First-principles data

## cubic BN, complex formed by a Mg-on-B substitution and interstitial H, Cs geometry, charge q = -2
PBEsol at r2SCAN's lattice results
d(H–B) at the defect: 1.198 angstrom